First-principles data

compound  symmetry  method  hole mass (in the ab plane) [m_e]  hole mass (along c) [m_e]
Cs2WOCl5  I4mm  r2SCAN+U+rVV10  10  11